At the MACE-MPA-0 (machine-learned potential) level, Ag12Sn2BiPb in I4/mmm shows a G_VRH of 14.22 GPa, a Young's modulus E in the Hill approximation of 39.64 GPa, a C11 of 83.39 GPa, a C12 of 47.45 GPa, a C13 of 55.51 GPa and a C33 of 74.86 GPa.
At the MACE-MPA-0 (machine-learned potential) level, Pb2Hg3SSe4 in R3m shows a G_VRH of 10.90 GPa, a Young's modulus E in the Hill approximation of 29.66 GPa, a C11 of 54.96 GPa, a C12 of 26.45 GPa, a C13 of 25.14 GPa and a C33 of 54.27 GPa.
At the PBEsol level, YOs2GeP in I4mm shows a near-Fermi-level density of states (DOS, window half-width ≈ 0.2 eV) of 0.382 states/eV per atom.
According to M05, BeMg3S2Se2 in R3m ((10-10) biaxial strain, ε = -1.5%) has a calculated bandgap energy of 4.85 eV.